- Ga2 In2 Se1 Te3 in Fmm2, no. 42, -2.25% biaxial strain in (001), no Poisson relaxation: PET-OMAD-S+D3(BJ) (machine-learned potential) energy difference ΔE with respect to the unstrained lattice 8.685 meV per atom, average in-plane stress (tensile positive) -2.590 GPa
- C1 N2 V1 W2 in P3m1, no. 156: PET-MAD-S 1.6 (machine-learned potential) incompressibility 304 GPa